Si(111)-2×2 with adatoms plus rest atoms, clean, surface Si atom (bonded to 3 Si, and to Cl of the adsorbate; 0.2 Å above the adsorbate-free surface's top heavy atom) beside reacted SiCl4 (split into Cl3Si (on Si) and Cl (on Si)), adsorption density 0.65 nm⁻² by r2SCAN on r2SCAN+rVV10 geometries (remark: the real surface's full reconstruction is left out; other products may be lower) -> Q<sub>Bader</sub> of Si (ground state) 0.74 e, Bader charge on Si in the core-hole state, including the charge of the hole -0.18 e
S substituting for Si at the coincidence interface of tetragonal WSi<sub>2</sub>(110) with N-terminated TiN(111), substituting on the most open Si site, one solute atom per 0.71 nm², matched at 4:9 surface cells, rotated by 0.2°, TiN strained by 1.2% and 0.4% by r²SCAN (remark: not checked against measurements; an idealized interface, with no sites tried inside the TiN) -> bulk-to-segregation-site energy difference for the solute, substitutional in bulk WSi<sub>2</sub> as reference (negative = exothermic segregation) -1.60 eV
w-aluminum nitride, defect pair of a B substitutional on Al and a Zr substitutional on Al, charge-state-specific ground-state geometry by HSE06 (remark: not checked against measurements) -> relaxation volume in charge state 0 -1.2 Å^3, rate of change of formation energy with (001) in-plane biaxial tensile strain at charge 0 -62 meV/%, minimum ∂E<sub>form</sub>/∂ε over orientations, uniaxial tension along [100] with lateral relaxation, charge state 0 -55 meV/%, strain derivative of the defect formation energy for uniaxial stress along [100] (tensile strain positive), charge state 0, maximum over defect orientations -5 meV/%
a-Ga-Zn-O (cation ratio Ga:Zn = 2:1), Ga atom (bonded to 4 O; 3.80 Å from the defect) at an O vacancy (charge 0; the missing O was bonded to 2 Ga and 1 Zn; nearest metals Zn at 1.6 Å, Ga at 1.7 Å, Ga at 2.4 Å, Ga at 3.1 Å and Ga at 3.2 Å) by LAK on r2SCAN geometries (remark: such values missed their lab check; a learned potential made the glass) -> ⁷¹Ga quadrupole coupling constant (C_Q) -7.3 MHz
vacant O site with NH introduced, near the interface of amorphous SiO<sub>2</sub> on amorphous InGaZnO<sub>4</sub>, 0.7 Å deep in a-InGaZnO<sub>4</sub>, measured from interface 2 by HSE06 (remark: one site in one model; the passivant doesn't stay bonded at the defect; not checked against measurements) -> energy released on binding a free NH radical (positive if bound), charge +1 throughout 3.93 eV
amorphous La<sub>2</sub>Si<sub>2</sub>O<sub>7</sub> network, reaction Si-O + H2 → Si-H + H-O of one molecule with one Si-O bond, reaction at Si in 4-fold O coordination, cleaving a representative 1.61 Å bond to O that is linked to 1 Si and 2 La at 95° and 139° to the cleaved bond by r2SCAN+rVV10 (remark: not checked against measurements; a learned potential made the glass; the search is unsure in glasses with a metal) -> E(pre-reaction complex) − E(empty glass) − E(free molecule) 0.30 eV
the aqueous equilibrium [Ba(HO2)(H2O)8]⁺ ⇌ [Ba(HO2)(OH)(H2O)6] + H2O + H⁺, ligand, in any protonation state: peroxide by ωB97M-V/SMD//B3LYP-D4 with no outer waters and a literature proton hydration energy (remark: this method missed its lab check; the method's mean absolute error on like measurements is 4.1 log units) -> ionisation constant pKa at 25 °C 16.4, standard Gibbs free energy of reaction at 25 °C 93.9 kJ mol⁻¹
aqueous complexation reaction [Cd(C<sub>2</sub>H<sub>3</sub>N<sub>3</sub>)(H<sub>2</sub>O)<sub>5</sub>]2+ + C<sub>2</sub>H<sub>3</sub>N<sub>3</sub> = [Cd(C<sub>2</sub>H<sub>3</sub>N<sub>3</sub>)<sub>2</sub>(H<sub>2</sub>O)<sub>4</sub>]2+ + H<sub>2</sub>O, ligand, in any protonation state: 1,2,4-triazole by ωB97M-V/SMD//B3LYP-D4 with 12 explicit outer waters (remark: this method missed its lab check; the method's mean absolute error on like measurements is 2.5 log units) -> log K for binding at 25 °C 2.1, standard Gibbs free energy of reaction at 25 °C -11.9 kJ mol⁻¹